Simulation summary

With DFT-HSE06, we obtain for PbAl2S4 (space group Cccm) a calculated widest gap near the Fermi level of 3.499 eV and a calculated gap between filled and empty levels of 3.499 eV.

Calculations on a (11-20)-oriented Tl3Br2I surface (space group P-6m2) (4.5 Å thick film) with DFT-PBEsol yield an ionization potential of 5.25 eV.